{"compound": "Ge(111), with one Br on each top Ge atom", "system": "etch step (*Ge)2GeBr2 + H2O(g) → (*Ge)GeBr2(OH) + *GeH (H2O breaking the Ge-Ge back bond; once the site has reacted with 1 Br2), 1.25 nm² cell", "method": "r²SCAN+rVV10", "remark": "not checked against measurements; an adsorbed atom starts beneath the surface; includes the strain of a crowded layer; other bonds change too", "ΔE_rxn (separated reactants → product) [eV]": -2.47}
{"compound": "dissociation of adsorbed cyclo[C(CHC)CH(O)CHCHCH] into cyclo[C(CHC)CH(O)CHCCH]* and H* on Rh(100)", "method": "rev-vdW-DF2", "remark": "not checked against measurements", "surface reaction energy ΔE, each adsorbate in its own cell [eV]": 0.51}
{"compound": "reaction Al(C2H5)(acac)* → Al(C2H5)* + acac* on Al/Cu-terminated θ-CuAl2(101)", "system": "acac: acetylacetonate", "method": "rev-vdW-DF2", "remark": "this method puts whole depositions too far uphill", "surface reaction energy ΔE, each adsorbate in its own cell [eV]": 0.74}
{"compound": "dissociation step *CHC(C)CHCHC → *CHCCHCHC + *C on the Al-terminated (10-11) facet of Ni2Al3", "method": "r²SCAN+rVV10//rev-vdW-DF2", "remark": "not checked against measurements", "surface reaction energy ΔE, each adsorbate in its own cell [eV]": -0.92}